Simulation summary

Compound & Symmetry & Case & Theory & Remark & Workfunction [eV] \\
\hline
LaPdIn2 & Cmcm & (001) surface, 11.2 Å film & r²SCAN+D3(BJ)+SOC & - & 3.89 \\
monoclinic CoSe$_2$(1 0 0) & C2/m & film 8.8 angstroms in thickness & HSE06 & - & 5.37 \\
ScMnRuSi2 & I-4m2 & (100) surface, 3.9 Å film & r²SCAN+rVV10 & - & 4.19 \\
hexagonal ordered Zr$_{0.5}$Ti$_{0.5}$As(11$\bar{2}$0) & P6$_3$mc & film 3.7 angstroms in thickness & HSE06 & - & 4.52 \\
tetragonal Pd$_3$AuZn$_4$(1 1 0) & P4/mmm & film 8.2 angstroms in thickness & vdW-DF2 & - & 4.48 \\
Y$_5$RuCu$_4$ & - & (110) film, about 7 Å thick, with palladium in place of the outermost copper & r2SCAN & - & 3.40 \\
CaInF6 & Fm-3m & (001) surface, 12.9 Å film & HSE06 & - & 11.00 \\
Rh$_3$Ni$_4$ & - & (001) film, ≈12-Å-thick layer, film plane {100} in the underlying cubic frame, outermost Rh exchanged for Ir & LDA & doubtful & 5.96 \\